perovskite-type BaTiO3, (001) film clamped to the lattice of SrVO3, space group P4mm, pseudocubic axes a ≤ b, single domain at 0 K and fixed strain
functional: LDA
remark: the same calculation in r2SCAN+rVV10 missed its lab check; the cell is polar, so this may be a frozen ferroelectric's response
effective dielectric constant perpendicular to the film plane over a ±1 MV/cm field range: 18.2
out-of-plane induced polarization at 1 MV/cm (stiffer sense): 1.52 μC/cm²
out-of-plane energy storage density at 1 MV/cm (stiffer polarity): 0.75 J/cm³

F_O in low-density a-InGaZnO4 (5.53 g/cm³), original site bonds O–Ga 1.86 Å, O–Zn 1.96 Å, O–In 2.11 Å, E_F = E_CBM, chemical potentials from ½F2 and ½O2
functional: HISS
remark: a learned potential made the glass; not checked against measurements; one site in one model
energy of formation for charge state +1: -0.44 eV

one O2 molecule on free-standing pristine hexagonal bilayer SiO2, in its physisorption well
functional: r²SCAN+rVV10
distance between the center of mass and the sheet midplane: 4.40 angstrom
acute angle between the molecule's axis and the sheet's normal: 50 degrees
sum of the net atomic Bader charges in the molecule: -0.01 e
shortest distance from the molecule's O to the sheet's O: 3.16 Å
O-O bond length in the molecule: 1.223 Å
largest atomic shift in the 2D host lattice: 0.02 angstrom

zinc-blende AlP (F-43m), interstitial O, charge -2, no free-carrier scattering, 1e20 defects/cm³
functional: HSE06 (partly with r²SCAN force constants) + T-matrix and Boltzmann transport
remark: the same calculation in r2SCAN missed its lab check on dopants that give free carriers; the defect's scattering is probably a little low
mean phonon-defect scattering rate τ⁻¹ at 1 THz from the force-constant perturbation V_K alone: 0.20 ns⁻¹
mean phonon-defect scattering rate τ⁻¹ at 1.5 THz from the force-constant perturbation V_K alone: 1.1 ns⁻¹
mean phonon-defect scattering rate τ⁻¹ at 2 THz from the force-constant perturbation V_K alone: 3.9 ns⁻¹
mean phonon-defect scattering rate τ⁻¹ at 3 THz from the force-constant perturbation V_K alone: 29 ns⁻¹
mean phonon-defect scattering rate τ⁻¹ at 4 THz from the force-constant perturbation V_K alone: 120 ns⁻¹
mean phonon-defect scattering rate τ⁻¹ at 6 THz from the force-constant perturbation V_K alone: 100 ns⁻¹